DFT results

HSE06+SOC run on Ag6 O8 Se1 Si1 in No. 141, hole transport finished: Seebeck coefficient S at T = 600 K and doping concentration 1e+18 cm⁻³ = 604 uV/K, Seebeck coefficient S at T = 600 K and doping concentration 1e+19 cm⁻³ = 409 uV/K, Seebeck coefficient S at T = 600 K and doping concentration 1e+20 cm⁻³ = 217 uV/K, Seebeck coefficient S at T = 600 K and doping concentration 1e+21 cm⁻³ = 51 uV/K